Task: estimate the PBEsol result for Ag2AuIn (#44).
Answer: mixing energy relative to Ag3In and Au3In in the I4/mmm structure -36.17 meV/atom